Compound  Symmetry  Case  Method  Result
Fe2Rh6B  Fm-3m  -  PBEsol+DMFT  largest lasting moment of a d shell in the paramagnet 2.930 μB; largest instantaneous moment of a d shell 3.087 μB
Sn3PtS7Te  R3m  Nb substituting for Pt, 1 in 4  PBEsol+DMFT  largest lasting moment of a d shell in the paramagnet 0.641 μB; largest instantaneous moment of a d shell 1.713 μB
Mo4CP  I422  -  PBEsol+DMFT  largest lasting moment of a d shell in the paramagnet 0.094 μB; largest instantaneous moment of a d shell 1.737 μB; mass enhancement of the quasiparticles 1.105
Ti2Te  I4/mmm  -  PBEsol+DMFT  largest lasting moment of a d shell in the paramagnet 0.163 μB; largest instantaneous moment of a d shell 1.692 μB